[transition-state theory on rev-vdW-DF2//r2SCAN+rVV10] bare tungsten(110), reaction [C6H5N]H* + Mo(NtBu)2(NMe2)2 → [C6H5N]Mo(NtBu)2(NMe2)* + HNMe2 (Mo(NtBu)2(NMe2)2 = bis(tert-butylimido)bis(dimethylamido)molybdenum) at a full inhibitor layer of aniline (bound by aniline → C6H6N* + ½ H2; 2.7 per nm²), 1.48 nm² supercell, gas pressure 10 Pa (remark: not checked against measurements; from a constrained structure, not a true saddle; with estimated vibrations): log10 of the net rate per site in s⁻¹, ignoring competing reactions (150 °C) = -11.1, log10 of the net rate per site in s⁻¹, ignoring competing reactions (250 °C) = -10.3, log10 of the net rate per site in s⁻¹, ignoring competing reactions (350 °C) = -9.6
[RPBE//r2SCAN+rVV10] TiN(111), with a full layer of O in the places of the next N, and H on one O in three, reaction O-H* + Ru(PhEt)(Et-chd) → O-Ru(PhEt)(Et-chd·H)* (Ru(PhEt)(Et-chd) = (1-ethyl-1,4-cyclohexadiene)(ethylbenzene)ruthenium), 0.93 nm² cell (remark: r2SCAN+rVV10 missed its lab check on barriers; a higher saddle may lie on the way): transition-state energy (relative to the separated reactants) = 2.29 eV